DFT results

formula & space group & method & remark & energy of mixing ΔE$_{mix}$ (reference states: Pb$_{4}$SeS$_{3}$ and Sn$_{4}$SeS$_{3}$, both in space group Pm$\bar{3}$m) [meV per atom] \\
\hline
Sn3PbSeS3 & P4/mmm & PET-MAD-S 1.6 (machine-learned potential) & doubtful: the cell and its end members may not have kept one structure & 6.604 \\